Calculated properties

r2SCAN+rVV10 run on orthorhombic CsAuP (#64) finished: cesium electric field gradient (V_zz) = -5.16 ×10²¹ V/m², Cs quadrupolar asymmetry parameter η_Q = 0.91, absolute value of the nuclear quadrupole coupling constant of cesium = 0.428 MHz, maximum cesium nuclear quadrupole resonance (NQR) frequency = 0.084 MHz, phosphorus electric field gradient (V_zz) = 7.18 ×10²¹ V/m², P quadrupolar asymmetry parameter η_Q = 0.56
r2SCAN+rVV10 run on 1T-Ta2CS2 (P-3m1) finished: tantalum electric field gradient (V_zz) = -8.05 ×10²¹ V/m², Ta quadrupolar asymmetry parameter η_Q = 0.00, absolute value of the nuclear quadrupole coupling constant of tantalum = 617 MHz, maximum tantalum nuclear quadrupole resonance (NQR) frequency = 132 MHz, carbon electric field gradient (V_zz) = 0.08 ×10²¹ V/m², C quadrupolar asymmetry parameter η_Q = 0.00
r2SCAN+rVV10 run on tetragonal Sr₇Sb₃N₂ (#139) finished: nitrogen electric field gradient (V_zz) = 0.56 ×10²¹ V/m², N quadrupolar asymmetry parameter η_Q = 0.00, absolute value of the nuclear quadrupole coupling constant of nitrogen = 0.279 MHz, maximum nitrogen nuclear quadrupole resonance (NQR) frequency = 0.209 MHz
r2SCAN run on Sc11Ni4Al9 (Cmmm) finished: nickel electric field gradient (V_zz) = 5.59 ×10²¹ V/m², Ni quadrupolar asymmetry parameter η_Q = 0.76, absolute value of the nuclear quadrupole coupling constant of nickel = 21.9 MHz, maximum nickel nuclear quadrupole resonance (NQR) frequency = 12.0 MHz
r2SCAN run on Ag2CrO4 (Fd-3m) finished: silver electric field gradient (V_zz) = 5.40 ×10²¹ V/m², Ag quadrupolar asymmetry parameter η_Q = 0.00, chromium electric field gradient (V_zz) = 0.00 ×10²¹ V/m², oxygen electric field gradient (V_zz) = 4.68 ×10²¹ V/m², O quadrupolar asymmetry parameter η_Q = 0.00, absolute value of the nuclear quadrupole coupling constant of oxygen = 2.90 MHz
r2SCAN+rVV10 run on orthorhombic CsAsSe₂ (#61) finished: cesium electric field gradient (V_zz) = -4.37 ×10²¹ V/m², Cs quadrupolar asymmetry parameter η_Q = 0.39, absolute value of the nuclear quadrupole coupling constant of cesium = 0.363 MHz, maximum cesium nuclear quadrupole resonance (NQR) frequency = 0.077 MHz, arsenic electric field gradient (V_zz) = -20.0 ×10²¹ V/m², As quadrupolar asymmetry parameter η_Q = 0.28
r2SCAN+rVV10 run on monoclinic C₈H₁₄ClNO (#4) finished: oxygen electric field gradient (V_zz) = -14.2 ×10²¹ V/m², O quadrupolar asymmetry parameter η_Q = 0.76, absolute value of the nuclear quadrupole coupling constant of oxygen = 8.79 MHz, maximum oxygen nuclear quadrupole resonance (NQR) frequency = 2.42 MHz, nitrogen electric field gradient (V_zz) = 2.59 ×10²¹ V/m², N quadrupolar asymmetry parameter η_Q = 0.49
r2SCAN run on tetragonal Tb₂Ni₂Sn (#127) finished: nickel electric field gradient (V_zz) = 8.03 ×10²¹ V/m², Ni quadrupolar asymmetry parameter η_Q = 0.22, absolute value of the nuclear quadrupole coupling constant of nickel = 31.5 MHz, maximum nickel nuclear quadrupole resonance (NQR) frequency = 15.9 MHz, tin electric field gradient (V_zz) = 9.71 ×10²¹ V/m², Sn quadrupolar asymmetry parameter η_Q = 0.00
r2SCAN+U run on orthorhombic titanium(III) orthophosphate (#62) finished: titanium electric field gradient (V_zz) = 2.00 ×10²¹ V/m², Ti quadrupolar asymmetry parameter η_Q = 0.62, absolute value of the nuclear quadrupole coupling constant of titanium = 11.9 MHz, maximum titanium nuclear quadrupole resonance (NQR) frequency = 2.45 MHz, phosphorus electric field gradient (V_zz) = -1.51 ×10²¹ V/m², P quadrupolar asymmetry parameter η_Q = 0.96
r2SCAN run on tetragonal LaAu₂In₂ (#129) finished: lanthanum electric field gradient (V_zz) = 4.51 ×10²¹ V/m², La quadrupolar asymmetry parameter η_Q = 0.00, absolute value of the nuclear quadrupole coupling constant of lanthanum = 22.5 MHz, maximum lanthanum nuclear quadrupole resonance (NQR) frequency = 4.81 MHz
r2SCAN run on rhombohedral Ag₁₂Au₆Al (#148) finished: aluminum electric field gradient (V_zz) = 0.47 ×10²¹ V/m², Al quadrupolar asymmetry parameter η_Q = 0.00, absolute value of the nuclear quadrupole coupling constant of aluminum = 1.67 MHz, maximum aluminum nuclear quadrupole resonance (NQR) frequency = 0.502 MHz
r2SCAN run on tetragonal Zr₂NbIn (#123) finished: zirconium electric field gradient (V_zz) = 3.17 ×10²¹ V/m², Zr quadrupolar asymmetry parameter η_Q = 0.99, absolute value of the nuclear quadrupole coupling constant of zirconium = 13.5 MHz, maximum zirconium nuclear quadrupole resonance (NQR) frequency = 3.57 MHz, niobium electric field gradient (V_zz) = -2.96 ×10²¹ V/m², Nb quadrupolar asymmetry parameter η_Q = 0.14